Calculated properties

GaN, interstitial Rh atom, 0 charge state, S = 1/2, symmetry close to C1 | PBEsol on HSE06 geometries | total net spin on gallium atoms 0.06 electrons | total net spin on nitrogen atoms 0.44 electrons | total net spin on rhodium atoms 0.51 electrons